Compound & System & Theory & Remark & ΔE‡ relative to the separated reactants [eV] & Activation barrier relative to the adsorbed state [eV] & Increase in TS energy caused by the inhibitor, relative to the uninhibited surface, each at its best site [eV] \\
\hline
clean W(110) surface & reaction MoCl5 → MoCl4* + Cl* at a full inhibitor layer of aniline (bound by aniline → C6H6N* + ½ H2; 2.7 per nm²), 1.48 nm² cell & rev-vdW-DF2//r2SCAN+rVV10 & not checked against measurements; from a constrained structure, not a true saddle; the inhibitors move aside, over an unknown barrier & -3.27 & 0.12 & 2.87 \\